Simulation summary

crystal; space group; case; functional; remark; result
clean Co(0001); -; "O atom (in OH; bonded to H, and to 3 Co of the surface) of reacted MeSO3H (split into CH3O2S (on Co) and OH (on Co)), adsorbate coverage of 1.19 per nm²"; r2SCAN+rVV10; other products may be lower; "O–H bond length 0.96 Å; minimum adsorbate–substrate bond length d(O–Co) 1.99 Å; maximum O–Co bond distance to the substrate 2.01 Å; vertical offset Δz from the highest non-H atom of the pre-adsorption surface 1.4 Å"
NiAl(110) (clean surface); -; Cl atom (bonded to Al and 2 Ni of the surface) of reacted MoOCl4 (split into Cl3MoO (on Al and Ni) and Cl (on Al and Ni)), adsorbate coverage of 1.08 per nm²; RPBE ΔSCF on r2SCAN+rVV10 geometries; "its lab check passed, but had no case like this; other products may be lower"; binding energy Eb of the chlorine 2p3/2 level with respect to the Fermi energy after calibration to one experimental line 198.95 eV
EtOH adsorbed on bare MgO(100); -; intact molecule, surface coverage 0.71 nm^-2; r2SCAN+rVV10; -; adsorption energy, negative when adsorption is favourable -0.79 eV
Os on W's site in free-standing monolayer 2H-WS2; -; -; rev-vdW-DF2; "a lower bound, as the guest's own compounds aren't counted; not checked against measurements"; "E_f(q = 0), W-rich, μ_Os = μ(hcp Os) 3.28 eV; E_f(q = 0), S-rich, μ_Os = μ(hcp Os) 0.79 eV"
4H-SiC(0001) surface functionalized with one OH at each top-layer Si site; -; "O atom (in ClMoO2; bonded to Mo; accepting an H bond from O; one of 2 alike) of the adsorbed product of the step O-H* + MoO2Cl2 → O-MoO2Cl* + HCl, adsorbate coverage of 1.02 per nm²"; PBEsol ΔSCF on r2SCAN+rVV10 geometries; "not checked against measurements; an idealized termination; the product may have lower forms; less sure, as electrons probably drifted into a level that the hole pulls down"; O 1s CLS vs. Mo-bonded O in gas-phase MoO2Cl2 -3.05 eV
rhodium thermal ALD on Rh(111), metal precursor [RhCl(PF3)2]2, second reactant O2, third reactant NH3; -; doses: 10 Pa for 2 s then 100 Pa for 10 s then 100 Pa for 10 s, with 5 s purges; a mean-field microkinetic model on RPBE//rev-vdW-DF2 (worse than guessing on published processes); "this model missed its lab check; no growth of Rh; that may be false, as this functional puts deposition too far uphill"; net growth per cycle (GPC) of Rh at 100 °C 0.00 atoms/nm²
AlCl3 adsorbed on TiN(111) terminated by a complete F layer on the sites of the next N layer; -; coverage 1.08 per nm², reacted: AlFCl3 (with F from the surface, on Ti); r2SCAN+rVV10; "not checked against measurements; an idealized termination; counts from the monomer, though the vapour can be largely dimers; other products may be lower"; reactive chemisorption energy, gas-phase reference (negative = exothermic) -0.90 eV
amorphous HfO2 with 6.7 OH per 100 Å² of surface; -; (3-aminopropyl)triethoxysilane adsorbed, surface cell area 1.19 nm²; r2SCAN+rVV10; one patch of a glass that a learned potential made; "shortest N–Hf distance between the molecule and the surface (N in the molecule, Hf in the surface) 2.43 Å; shortest O–H distance between the molecule and the surface (O in the molecule, H in the surface) 1.85 Å; q_Bader of the adsorbed molecule 0.07 e"
O-covered Ir(111) (0.25 ML, fcc sites, 2×2); -; "surface Ir atom (bonded to 9 Ir, and to Al of the adsorbate; 1.3 Å below the adsorbate-free surface's top heavy atom) beside reacted AlMe2Cl (split into CH3AlCl (on Ir and O) and CH3 (on O)), adsorbate coverage of 0.98 per nm²"; RPBE ΔSCF on r2SCAN+rVV10 geometries; "its lab check passed, but had no case like this; other products may be lower"; "binding energy Eb of the iridium 4f7/2 level with respect to the Fermi energy after calibration to one experimental line 60.43 eV; Ir 4f7/2 core-level shift with respect to the substrate line -0.38 eV"
clean Ru(0001); -; "methoxo(methyl)bis(methylcyclopentadienyl)hafnium adsorbed on a full inhibitor layer of butanal (bound by butanal → C4H7O* + ½ H2; 3.8 per nm²), less one molecule per cell,, surface cell area 1.57 nm²"; r2SCAN+rVV10; -; "shortest C–Ru distance between the molecule and the surface (C in the molecule, Ru in the surface) 2.64 Å; height of the precursor's Hf relative to the undisturbed layer's topmost non-H atom 0.5 Å; q_Bader of the adsorbed molecule 0.11 e"
amorphous In-Ga-Zn oxide (In:Ga:Zn = 2:1:3); -; "O atom (bonded to 3 In and 2 Zn; 2.63 Å from the defect) at interstitial H (charge -1; as H on metal; nearest metals Zn at 1.6 Å, Zn at 1.7 Å, In at 2.9 Å, In at 3.1 Å and Zn at 3.3 Å)"; r2SCAN meta-GGA; "such values missed their lab check; a learned potential made the glass; usually not the lowest form at this charge"; "¹⁷O C_Q -0.92 MHz; electric-field-gradient (EFG) asymmetry η 0.75"
α-Al2O3; R-3c; K at an interstitial site (K_i); HSE06 hybrid DFT; "a lower state may be missing; the carriers may be the host's own; this method missed its lab check on levels"; "0–0 transition energy for hole capture starting from charge state 0 7.35 eV; E_rel (h⁺ capture at q = 0) 1.58 eV; mean phonon energy ħω for hole capture at q = 0 69 meV; lower bound on the HR factor for hole capture at charge 0 23.0; classical barrier for nonradiative hole capture in charge state 0 5.26 eV; Eem (radiative h⁺ capture, initial charge 0) 5.77 eV"
amorphous MoO3 with 4.1 OH/nm² (model of the native oxide on Mo); -; reaction aniline → NHPh* + H* (by N-H scission), cell footprint 1.46 nm², gas pressure set to 10 Pa; transition-state theory on rev-vdW-DF2//r2SCAN+rVV10; "this method missed its lab check on sticking probabilities; a spin crossing wasn't calculated; an electron probably moves on adsorption; its electronic state is in doubt; one patch of a glass that a learned potential made; the adsorbed molecule is an ion; the path was followed in a higher electronic state; the product can fall back, so it assumes a further step that takes 1 s; with estimated vibrations"; "log10 of the net rate per site in s⁻¹ at 150 °C, ignoring competing reactions -9.3; log10 of the net rate per site in s⁻¹ at 250 °C, ignoring competing reactions -10.2; log10 of the net rate per site in s⁻¹ at 350 °C, ignoring competing reactions -10.8; log10 of the net rate per site in s⁻¹ at 450 °C, ignoring competing reactions -11.2"
gaseous AlH2; -; name: aluminium dihydride; ωB97M-V//ωB97X-D3(BJ); -; adiabatic ionisation potential (AIP) 6.96 eV
amorphous oxide with a metal composition of In:Ga:Zn = 5:1:3; -; "In atom (neighbours O at 2.11, 2.19, 2.21, 2.25, 2.34 and 2.42 Å; nearest metal Ga at 3.03 Å; 4.7 Å from the defect) at an O vacancy (charge +1; the missing O was bonded to 2 In, 1 Ga and 1 Zn; nearest metals Ga at 1.8 Å, Zn at 2.0 Å, In at 2.5 Å, In at 3.0 Å and Ga at 3.5 Å)"; r2SCAN meta-GGA; "a learned potential made the glass; this form is never the stable one in HSE06"; "s-channel spin population in the atom's projector augmented-wave sphere 0.001 electrons; α minus β p-electron population in the atom's PAW sphere 0.000 electrons; d-projected spin population within the atomic PAW sphere 0.000 electrons"
adsorbed cyclo[CCCHCHCH] on the Al-terminated Al3Ta(110) surface; -; -; rev-vdW-DF2; -; "d_min(C–Al), adsorbate C to surface Al 2.03 Å; d_min(C–Ta), adsorbate C to surface Ta 2.53 Å; r_max(C–C), adsorbate-internal bonds 1.48 Å; adsorbate C–H bond length 1.09 Å"
NH3 adsorbed on Cl-terminated Ge(111), with one Cl on each top Ge atom; -; intact molecule, surface coverage 0.80 nm^-2; rev-vdW-DF2//r2SCAN+rVV10; not checked against measurements; adsorption energy, negative when adsorption is favourable -0.13 eV
amorphous oxide with a metal composition of In:Ga:Zn = 1:1:2; -; "O atom (bonded to 2 In and 2 Zn; 3.07 Å from the defect) at interstitial H (charge -1; as H on metal; nearest metals Zn at 1.7 Å, Zn at 1.7 Å, Zn at 2.7 Å, In at 2.9 Å and Zn at 3.0 Å)"; r2SCAN meta-GGA; "such values missed their lab check; a learned potential made the glass; usually not the lowest form at this charge"; "¹⁷O C_Q -3.42 MHz; electric-field-gradient (EFG) asymmetry η 0.62"
gas-phase dissociative ionization e⁻ + nBuOH → nBu + OH⁺ + 2 e⁻; -; parent molecule: 1-butanol; r2SCAN-D4//ωB97X-D3(BJ); -; thermodynamic threshold energy at 0 K 16.68 eV
zincblende GaP; F-43m; B on the P site (B_P); r2SCAN with HSE06 band edges; -; "(-/2-) thermodynamic transition level above the valence band edge 0.54 eV; (-/2-) thermodynamic transition level below the conduction band edge 1.72 eV"
monoclinic ZrO2; P21/c; Re on Zr's site, in its lowest form at each charge; DD-r2SCAN; "the supercell may bias an open shell's anisotropy; not checked against measurements"; "minimum principal component of the elastic dipole tensor, charge state +1, Fermi level at the valence band maximum (positive for expansion) -10.9 eV; P2 (principal elastic dipole components ordered P1 ≤ P2 ≤ P3, positive = expansive), q = +1, EF = E_VBM -8.3 eV; P_max(q = +1, EF = E_VBM), largest eigenvalue of the elastic dipole tensor (positive = expansion) -5.6 eV"
reaction W((CH3)3CN)2(N(CH3)2)2(g) + 4 SiH3Cl(g) → WSi2(s) + 2 CH3C(CH2)CH3(g) + 2 CH3NCH2(g) + 2 SiCl2(g) + 5 H2(g) + 2 NH3(g); -; -; r2SCAN+rVV10//rev-vdW-DF2; this method missed its lab check, putting depositions too far uphill; "electronic contribution to the reaction energy 4.76 eV; free energy change of the reaction at 200 °C, 1 bar of each gas -0.97 eV; free energy change of the reaction at 300 °C, 1 bar of each gas -2.07 eV; free energy change of the reaction at 400 °C, 1 bar of each gas -3.18 eV"
SiCl2F2 on Ni-terminated δ-Ni2Si(100), axes b < a < c; -; -; detailed balance with unit sticking on optB88-vdW//rev-vdW-DF2; the same calculation in rev-vdW-DF2 missed its lab check on binding energies; "common logarithm of the desorption rate coefficient k_des in s⁻¹ at 200 °C 9.0; common logarithm of the desorption rate coefficient k_des in s⁻¹ at 300 °C 10.2; common logarithm of the desorption rate coefficient k_des in s⁻¹ at 400 °C 11.1"
wurtzite AlN; P63mc; interstitial Cl; r2SCAN with HSE06 band edges; "a lower state may be missing; a further charge may be stable"; "most positive stable charge state 1 e; lowest thermodynamically stable charge state -1 e"
zero-bias junction of w-AlN(0001) with N-terminated HfN(111) on both sides; -; monodomain ferroelectric 8 cation layers thick, rocksalt-structured HfN strained to be commensurate with it, sharp interfaces; self-consistent HSE06 on r2SCAN+rVV10 geometries; "the same calculation in HSE06 missed its lab check; a hybrid is unreliable in the metal"; "n-type Schottky barrier with polarisation pointing away from the interface 1.11 eV; electron Schottky barrier height with polarization pointing toward the interface 2.79 eV; p-type Schottky barrier with polarisation pointing away from the interface 4.60 eV; Schottky barrier for holes ΦBp (P toward the contact) 2.92 eV"
polar orthorhombic (Pca21) Hf0.5Zr0.5O2 with Ga on 9.38% of the cation sites and V on 9.38% of the cation sites; -; stress-free, one quasi-random Hf13Zr13Ga3V3O64 cell; GGA-PBEsol; not checked against measurements; "Hill-averaged bulk modulus 162 GPa; Hill shear modulus, GH 71 GPa"
the aqueous cleavage of the In-P bond of In(OH)2(H2O)-PH2 (a cluster model of InP) by HF; -; 3 further explicit waters, etchant at 1 mol/L, an alternative to the lowest path found, a path on which the metal first binds the new group; DLPNO-CCSD(T)/CBS//B3LYP-D4 plus ωB97M-V/SMD solvation; "this method missed its lab check; the metal has fewer neighbors than in many solids, so may react far more easily than its film; the metal may hold too few waters; ωB97M-V's barriers on metals are below measured ones"; maximum Gibbs energy rise from the reactants or any minimum to a later transition state at 25 °C 96.1 kJ mol⁻¹
uncovered (111) face of CoSi2 with a terminal silicon–cobalt–silicon trilayer; -; "Cl atom (in Cl3Ge; bonded to Ge; one of 2 alike) of reacted GeCl4 (split into Cl3Ge (on Co and Si) and Cl (on Co and Si)), adsorbate coverage of 0.91 per nm²"; r2SCAN+rVV10; other products may be lower; "Cl–Ge bond length 2.16 Å; vertical offset Δz from the highest non-H atom of the pre-adsorption surface 3.1 Å"
fluorine-on-oxygen substitutional defect in InGaZnO4 (amorphous, low density, 5.24 g/cm³); -; Fermi level at the conduction band edge, reference states ½F2 and ½O2, oxygen site with original nearest neighbors Ga (1.87 Å) and In (2.11, 2.15 Å); HSE06 hybrid DFT; "a learned potential made the glass; not checked against measurements; one site in one model"; energy of formation for charge state +1 -0.45 eV
clean W(110); -; "reaction Hf(NMe2)4 → Hf(NMe2)3* + NMe2* (Hf(NMe2)4 = tetrakis(dimethylamido)hafnium) at a full inhibitor layer of acetic acid (bound by AcOH → C2H3O2* + ½ H2; 7.4 per nm²), cell footprint 1.48 nm², gas pressure set to 10 Pa"; transition-state theory on rev-vdW-DF2//r2SCAN+rVV10; "not checked against measurements; from a constrained structure, not a true saddle; the inhibitors move aside, over an unknown barrier; with estimated vibrations"; log k (base 10, k in s⁻¹) for the surface reaction from the adsorbed state at 250 °C -55.1
gas-phase dissociation Si(OH)(OMe)3 → Si(OMe)3 + OH; -; -; r2SCAN-D4//ωB97X-D3(BJ); not checked against measurements; bond dissociation energy (BDE) at 0 K 5.62 eV
α-quartz SiO2; P3221; interstitial Pt, charge +1, spin 1/2, about C2 symmetry, nucleus: O with 2 Si at 1.61 to 1.62 Å, 3.28 Å from the atom with the most spin, mean of 2 alike; PBEsol on HSE06 geometries; -; "isotropic hyperfine parameter a for ¹⁷O -1.10 MHz; anisotropic part b of the ¹⁷O hyperfine interaction (A∥ = a_iso + 2b) -0.54 MHz; CQ(¹⁷O) -5.27 MHz; spin density integrated over the atom's Voronoi cell 0.004 electrons"